Calculated properties

1. Sc4RuCo (100) (No. 97), 12.5 Å thick film: HSE06 density of states within about 0.2 eV of the Fermi energy 0.555 states/eV per atom
2. In2AuCoSb2, (11-20)-oriented film, ~9 Å thick, indexed on the ordered crystal's axes, outermost In replaced by Sn: r2SCAN density of states within about 0.2 eV of the Fermi energy 0.548 states/eV per atom
3. TiRh2Al3 (110) (No. 123), 6.2 Å thick film: r2SCAN density of states within about 0.2 eV of the Fermi energy 0.778 states/eV per atom
4. dinickel silicide (No. 129): r2SCAN density of states within about 0.2 eV of the Fermi energy 0.205 states/eV per atom
5. Ta3C2 (R-3m), (11-20) surface, 7.8 Å film: HSE06 density of states within about 0.2 eV of the Fermi energy 0.495 states/eV per atom
6. IrNi (001) (No. 141), 11.2 Å thick film: r2SCAN density of states within about 0.2 eV of the Fermi energy 1.393 states/eV per atom
7. Ta2W9Mo, (10-10)-oriented film, around 8 Å thick, {211} surface in the parent cubic setting, substitutional Re on the outermost W sites: PBEsol density of states within about 0.2 eV of the Fermi energy 0.851 states/eV per atom
8. TiPt5 (100) (No. 65), 3.9 Å thick film: r²SCAN+SOC density of states within about 0.2 eV of the Fermi energy 0.692 states/eV per atom
9. Hf2Au2In (P42/mnm), (100) surface, 11.2 Å film: vdW-DF-cx density of states within about 0.2 eV of the Fermi energy 0.776 states/eV per atom
10. HfTaSi, (001)-oriented film, ~7 Å thick, indexed on the ordered crystal's axes, outermost Hf replaced by Zr: PBEsol density of states within about 0.2 eV of the Fermi energy 0.702 states/eV per atom
11. NbMoN (100) (No. 129), 7.7 Å thick film: PBEsol density of states within about 0.2 eV of the Fermi energy 0.657 states/eV per atom
12. TiMo3 (No. 71): PBEsol density of states within about 0.2 eV of the Fermi energy 0.648 states/eV per atom, average vF 5.190 10⁵ m/s
13. SrPdAs (P63/mmc): r2SCAN density of states within about 0.2 eV of the Fermi energy 0.640 states/eV per atom
14. AgS2 (Pa-3), (001) surface, 12.2 Å film: r2SCAN density of states within about 0.2 eV of the Fermi energy 0.505 states/eV per atom
15. Ni3Si4 (R-3m), (11-20) surface, 9.0 Å film: HSE06 density of states within about 0.2 eV of the Fermi energy 0.266 states/eV per atom
16. ZrPd2Ag (110) (No. 123), 9.7 Å thick film: v2-sregTM density of states within about 0.2 eV of the Fermi energy 0.442 states/eV per atom
17. Ru3Ir (100) (No. 44), 4.1 Å thick film: PBEsol density of states within about 0.2 eV of the Fermi energy 1.732 states/eV per atom
18. SrMgTiPt2 (100) (No. 119), 8.5 Å thick film: HSE06 density of states within about 0.2 eV of the Fermi energy 0.674 states/eV per atom
19. Hf2MnB2 (101) (No. 127), 4.4 Å thick film: PBEsol density of states within about 0.2 eV of the Fermi energy 0.606 states/eV per atom
20. ZrIrNiAl (No. 216): BEEF-vdW density of states within about 0.2 eV of the Fermi energy 0.669 states/eV per atom, average vF 3.864 10⁵ m/s
21. Ru4RhAl5, (110)-oriented film, around 9 Å thick, {310} surface in the parent cubic setting, substitutional Ga on the outermost Al sites: HSE06 density of states within about 0.2 eV of the Fermi energy 0.474 states/eV per atom
22. Mn8Co (101) (No. 139), 12.5 Å thick film: PBEsol (remark: doubtful) density of states within about 0.2 eV of the Fermi energy 1.359 states/eV per atom, electron spin polarization in an energy window around EF 3.05 %, maximum spin magnetic moment on a single atom 2.632 Bohr magnetons
23. CrGeO4 (100) (No. 109), 9.3 Å thick film: PBEsol density of states within about 0.2 eV of the Fermi energy 0.406 states/eV per atom, electron spin polarization in an energy window around EF 100 %, maximum spin magnetic moment on a single atom 2.031 Bohr magnetons
24. AuSb (Fm-3m), (110) surface, 6.0 Å film: r2SCAN density of states within about 0.2 eV of the Fermi energy 0.522 states/eV per atom
25. NiAu2Sn4 (001) (No. 12), 17.3 Å thick film: HSE06 density of states within about 0.2 eV of the Fermi energy 0.337 states/eV per atom
26. Y3Bi2S (No. 164): HSE06 density of states within about 0.2 eV of the Fermi energy 0.270 states/eV per atom
27. YAu2 (001) (No. 139), 13.4 Å thick film: r2SCAN density of states within about 0.2 eV of the Fermi energy 0.620 states/eV per atom
28. La2PtAs2 (10-10) (No. 194), 11.3 Å thick film: GAM density of states within about 0.2 eV of the Fermi energy 0.386 states/eV per atom
29. La2AgSi (010) (No. 11), 6.6 Å thick film: PBEsol density of states within about 0.2 eV of the Fermi energy 1.096 states/eV per atom
30. TiVN (100) (No. 129), 6.0 Å thick film: rVV10 density of states within about 0.2 eV of the Fermi energy 0.834 states/eV per atom
31. Ti2MoAu (Fm-3m), (110) surface, 8.9 Å film: HSE06 density of states within about 0.2 eV of the Fermi energy 0.561 states/eV per atom
32. Fe2NiAs (100) (No. 139), 3.5 Å thick film: PBEsol density of states within about 0.2 eV of the Fermi energy 0.950 states/eV per atom, electron spin polarization in an energy window around EF -43.31 %, maximum spin magnetic moment on a single atom 2.763 Bohr magnetons